{"formula": "GaAlTe₃", "sg": "No. 8", "xc": "HSE06", "calculated band gap E_g [eV]": 0.96}